Calculated properties

InSnSb in Cm
functional: r²SCAN+rVV10
imaginary dielectric function ε_2 (interband only) at 3 eV: 10
imaginary dielectric function ε_2 (interband only) at 5 eV: 4.4

Sr₄Ge₅Si₂ in No. 10
functional: r²SCAN
CIE 1976 lightness: 73
a* value: -1
b* coordinate in CIELAB colour space: -3
C*: 3